{"compound": "w-AlN", "system": "Cd_Al, in the growth that favours it most, with chemical potentials relative to the elements of 0 eV for Cd and -2.23 eV for Al", "method": "r2SCAN with HSE06 band edges + a polaron self-interaction correction", "remark": "not converged with the cell's size; not checked against measurements", "charge-state 0 formation energy (E_F at the VB maximum) [eV]": 4.17}
{"compound": "neutral H atom interacting with a neutral Li atom in vacuum", "system": "lowest electronic state found, head-on collision, by centre-of-mass energy", "method": "scalar-relativistic CCSD(T)", "remark": "not checked against measurements", "apsis of the collision at 1 eV [Å]": 0.933, "apsis of the collision at 3 eV [Å]": 0.832, "apsis of the collision at 10 eV [Å]": 0.633, "apsis of the collision at 100 eV [Å]": 0.1926, "apsis of the collision at 300 eV [Å]": 0.0944}
{"compound": "B1 TaC", "system": "Si_Ta", "method": "GGA-PBEsol", "remark": "not checked against measurements", "relaxation volume [Å^3]": -3.3, "formation energy sensitivity to equibiaxial tensile strain in the (001) plane, ∂E_form/∂ε [meV/%]": 119, "strain derivative of the defect formation energy under uniaxial tension along [100] [meV/%]": 51}
{"compound": "perovskite compound SrTiO3", "system": "(111) film clamped to the lattice of SrNbO3, space group Cc, pseudocubic axes a ≤ b ≤ c", "method": "GGA-PBEsol", "remark": "the same calculation in r2SCAN+rVV10 missed its lab check; the cell is polar, so this may be a frozen ferroelectric's response; r2SCAN+rVV10 missed a lab check of how strain shifts anatase's soft mode; omits the quantum motion that keeps real SrTiO3 non-polar", "wavenumber of the soft transverse optical phonon polarised along a [1/cm]": 48, "b-axis soft-mode frequency [1/cm]": 55, "soft-mode frequency (E ∥ c) [1/cm]": 55, "soft-mode fraction of the ionic dielectric constant along a": 0.11, "soft-mode fraction of the ionic dielectric constant along b": 0.28, "proportion of the ionic dielectric response along c arising from the soft phonon": 0.33}
{"compound": "the gas-phase reaction SiH3(NSi2H6) + H2O → SiH3(OH) + disilazane", "system": "NSi2H6: disilylamido", "method": "ωB97M(2)//PBE0-D3(BJ)", "remark": "not checked against measurements; the barrier from the reactants' complex may be much higher", "single-step enthalpy barrier at 298 K from separated reactants [kJ mol⁻¹]": 111.5}
{"compound": "monoclinic P21/c ZrO2 co-doped with Ca (6.25%) and W (6.25%) on the cation sublattice", "system": "stress-free, one quasi-random Zr28Ca2W2O64 cell", "method": "DFT-LDA", "mean static k value at fixed strain": 20.4, "smallest eigenvalue of the static ε_r tensor at zero strain change": 16.6, "second-largest principal static permittivity at constant strain": 21.5, "highest principal component of the static clamped-strain permittivity": 23.2}
{"compound": "sinoite (Si2N2O)", "system": "H_i-Va_N pair, charge -1, spin 1/2, about C1 symmetry", "method": "DD-PBE0 on HSE06 geometries", "remark": "this charge is never the stable one", "sum of H atomic spin populations [electrons]": 0.13, "sum of N atomic spin populations [electrons]": 0.19, "sum of O atomic spin populations [electrons]": 0.05, "sum of Si atomic spin populations [electrons]": 0.62}
{"compound": "bare Co(0001) surface", "system": "F atom (in F5Mo; bonded to Mo) of the adsorbed product of the step MoF6 → MoF5* + F*, coverage 1.19 per nm²", "method": "r2SCAN+rVV10", "remark": "the product may have lower forms", "F-Mo bond distance [Å]": 1.86, "Δz above the uppermost heavy atom of the adsorbate-free surface [Å]": 3.9}
{"compound": "substitutional F at the O site in a-InGaZnO with In:Ga:Zn = 3:1:1", "system": "charge -1, as a fluoride ion, with two electrons trapped near it, with F bonded to Zn at 2.04 Å, In at 2.22 Å, Zn at 2.25 Å, In at 2.57 Å", "method": "r²SCAN", "remark": "a learned potential made the glass; in a larger cell the conduction band may take its electrons", "highest defect-mode frequency in the harmonic, fixed-host approximation [1/cm]": 385, "Bader charge on that F atom [e]": -0.82}
{"compound": "orthorhombic TiSi2", "space_group": "Fddd, No. 70", "system": "C54 structure, axes b < a < c, in shear on (001) along [010], other stresses relaxed", "method": "r²SCAN", "remark": "past the first instability in r2SCAN", "smallest silicon–silicon separation at maximum stress between atoms that were neighbours at zero strain [Å]": 2.48, "longest Si–Si bond length at peak stress (bonds as defined in the unstrained crystal) [Å]": 2.78, "min. Ti-Si distance at max. stress (neighbors defined at zero strain) [Å]": 2.51, "max. Ti-Si interatomic distance at max. stress (zero-strain neighbor list) [Å]": 2.79}
{"compound": "bare amorphous HfO2 substrate", "system": "reaction [C6H7N]* + MoCl5 → [C6H7N]·MoCl5 at a full inhibitor layer of aniline (bound by aniline → C6H6N* + H*; 1.7 per nm²), 1.19 nm² cell, gas at 10 Pa", "method": "transition-state theory on optB88-vdW//r2SCAN+rVV10", "remark": "not checked against measurements; one patch of a glass that a learned potential made; with estimated vibrations", "log10 of the net turnover frequency in s⁻¹ at 250 °C, neglecting competing reactions": -13.3, "log10 of the net turnover frequency in s⁻¹ at 400 °C, neglecting competing reactions": -5.8, "log10 of the net turnover frequency in s⁻¹ at 550 °C, neglecting competing reactions": -1.4}
{"compound": "Lu-substituted wurtzite Al0.83Sc0.17N (4.17% cation-site substitution)", "system": "stress-free, one quasi-random Al38Sc8Lu2N48 cell", "method": "r2SCAN+rVV10", "effective coordination number around Al": 4.0, "average bond length l_av of Al [Å]": 1.902, "effective coordination number around Lu": 4.0, "average bond length l_av of Lu [Å]": 2.135, "effective coordination number around Sc": 4.0, "average bond length l_av of Sc [Å]": 2.066}